Computed values

amorphous In-Zn oxide (In:Zn = 1:2), O atom (neighbours Zn at 1.92 Å (which has 4 O), Zn at 1.94 Å (3 O), Zn at 2.05 Å (4 O), In at 2.14 Å (6 O); 2.52 Å from the defect) at an O vacancy (charge 0; the missing O was bonded to 2 In and 2 Zn; nearest metals Zn at 1.7 Å, In at 1.8 Å, In at 2.1 Å, Zn at 2.9 Å and Zn at 3.5 Å); r2SCAN (remark: such values missed their lab check; a learned potential made the glass; it may ionize in a larger cell); ¹⁷O quadrupole coupling constant (C_Q): -2.20 MHz; asymmetry parameter η of the electric field gradient tensor: 0.70
skutterudite LaPt4Ge12, structure optimized with r2SCAN; HSE06 + Boltzmann transport with a constant mean free path (remark: not checked against measurements); transverse ordinary magnetoresistance Δρ/ρ0 (three-axis mean, B × mean free path = 100 T·nm): 6.0 %; transverse ordinary magnetoresistance Δρ/ρ0 (three-axis mean, B × mean free path = 1000 T·nm): 120 %; ordinary (orbital) longitudinal magnetoresistance averaged over three axes at a field–mean-free-path product of 100 T nm: 3.3 %; ordinary (orbital) longitudinal magnetoresistance averaged over three axes at a field–mean-free-path product of 1000 T nm: 44 %
the gas-phase dissociation Sn(O2CH)2⁺ → Sn(O2CH)⁺ + O2CH; ωB97M-V//ωB97X-D3(BJ) (remark: not checked against measurements); E_diss at 0 K: 1.89 eV
bare Rh(111), Cl atom (bonded to B, and to Rh of the surface; one of 3 alike) of intact adsorbed BCl3, coverage 1.01 per nm²; r²SCAN ΔSCF on r²SCAN+rVV10 geometries (remark: not checked against measurements; at best metastable, as a reacted form is lower); Cl 2p3/2 core-level shift (CLS) from Cl bound to B in gas-phase BCl3 after conversion to the vacuum scale by adding the adsorbate-free surface's work function: -2.71 eV; initial-state contribution to the Cl 2p3/2 core-level shift relative to Cl bonded to B in gas-phase BCl3, with the work function of the adsorbate-free surface added: 0.43 eV; Cl 2p3/2 final-state shift (screening part only) vs. B-bonded Cl in BCl3(g), after adding the adsorbate-free surface work function: -3.14 eV
reaction Sc(N(CH3)2)3* → Sc(CH3NCH2)(N(CH3)2)2* + H* on Al/Sc-terminated Al3Sc(111); harmonic transition-state theory on r²SCAN+rVV10//rev-vdW-DF2 (remark: the same calculation in rev-vdW-DF2 missed its lab check on barriers); log₁₀ of the forward rate constant kf (s⁻¹) at 200 °C: 6.2; log₁₀ of the forward rate constant kf (s⁻¹) at 300 °C: 7.4; log₁₀ of the forward rate constant kf (s⁻¹) at 400 °C: 8.3; log10 of the reverse reaction rate per site in s⁻¹ at unit coverages and 300 °C: 4.6; reactive sticking coefficient at 300 °C (log10): 0.0
MgSiO3 (amorphous), reaction Si-O + H2O → Si-OH + H-O of one molecule with one Si-O bond, at a representative 1.61 Å Si–O bond, attacked Si coordinated by 4 O, leaving O by 1 Si and 3 Mg at 82°, 99° and 113° to the bond; r²SCAN+rVV10 (remark: barely checked against measurements; a learned potential made the glass; other bonds change too; probably about 0.2 eV too low, to judge by coupled cluster on molecules; the search is unsure in glasses with a metal; the attacked bond doesn't fully break); E(TS) − E(free molecule) − E(empty glass): 1.41 eV
sinoite (Si2N2O), F(O)–V(N) pair, charge +1, spin 1/2, about C1 symmetry, nucleus: Si with 1 O at 1.60 Å and 2 N at 1.70 to 1.73 Å, 3.2 Å from the atom with the most spin; PBEsol on HSE06 geometries (remark: this charge is never the stable one); spin density integrated over the atom's Voronoi cell: 0.223 electrons
reaction HSCH2CH2SH(g) + e⁻ → CH2SH⁺(g) + CH2SH(g) + 2e⁻, parent molecule: 1,2-ethanedithiol; PBE0-D3(BJ)//ωB97X-D3(BJ) (remark: not checked against measurements); thermodynamic threshold energy at 0 K: 10.84 eV